Sn2Pb2SSe3 (Pm), at 2 GPa by rev-vdW-DF2 → cell volume per atom 26.1 A^3/atom
NaCl-type potassium iodide, 3 GPa by GW (G0W0@LDA) → computed VBM–CBM gap 6.31 eV; vs observed: KI (rocksalt, Fm-3m) at ambient pressure: band gap = 6.3 eV (80 K, direct, Γ15(3/2)-Γ1 interband threshold, optical absorption)